Computed values

β-NiMn / r²SCAN / shear modulus: 70 GPa / Young's modulus E: 181 GPa
ReRu2Ir (space group Cmcm) / r2SCAN, from the Fermi surface / mean plasma frequency: 5.55 eV
UB2O6 (001) (space group C2/c) / r2SCAN+rVV10 / valence band maximum below the vacuum level: 8.29 eV
Mn4Cu6Sr3Ba3O8S6 (space group P1) / r2SCAN+U / maximum local moment m_max: 3.93 μ_B / spontaneous magnetization: 0.00 T / absolute DOS spin polarization at EF: 4 % / energy advantage of parallel spin alignment over the best alternative arrangement: -25 meV per magnetic atom
InAuHf (space group F-43m) / PBEsol / magnetic moment per atom: 0.00 μB per atom
PdMg4LiF12 (space group P2_12_12) / PBEsol / ΔHf: -2.94 eV/atom
ThAg2F6 (space group P-62m) / HSE06 / calculated electronic band gap: 4.53 eV
ScTe (space group P-3m1) / r2SCAN+rVV10 / area-weighted mean surface energy from the Wulff construction: 0.73 J m-2 / relative area of the most exposed facet family in the Wulff construction: 50 % / equilibrium crystal shape (ECS) flatness: 1 / equilibrium crystal shape (ECS) elongation: 1.16 / Wulff shape sphericity Ψ: 0.90 / E_f of a 5 nm nanoparticle: -1.173 eV/atom
MnO (space group I-4m2) / r2SCAN+U / magnetic moment per atom: 0.00 μB per atom
MgCs4S3 (space group P2_1) / HSE06 / calculated electronic band gap: 3.36 eV
V4Mn3Ni3O16 (space group C2) / r2SCAN+U / shear modulus: 61 GPa / Young's modulus E: 158 GPa
Na4MoO4Te (space group P-42m) / r2SCAN+rVV10 (remark: or more) / maximum eigenvalue of the hole effective-mass tensor: 50 m0
Sc4GeTe3 (201) (space group Cmmm) / r²SCAN / r2SCAN molecular adsorption energy of NH3: -1.06 eV
Sb4Te3 (space group R-3m) / r2SCAN+D4 / magnetic moment per atom: 0.00 μB per atom
Sc2GeSe4 (space group Fd-3m) / r2SCAN+rVV10 / atomic volume: 25.5 Å^3/atom
Ni2La2S (01-18) (space group R-3m), treated as non-magnetic / PBEsol / surface energy γ: 1.02 J m-2